DFT results

At the r²SCAN+rVV10 level, one Ar atom in Zr2Al2O7 (amorphous) (at one cell's bottleneck, in a ring of 4 Al, 1 Zr and 5 O atoms, centred 2.17 Å from the nearest atom of the undisturbed glass, closest contact Ar to O 2.39 Å, at the transition state) (remark: a learned potential made the glass; bonds of the glass change; a lower path may be missing) shows a net atomic charge on Ar (Bader) of -0.08 e, a max. glass-atom displacement of 0.93 Å and a glass strain energy of 2.34 eV.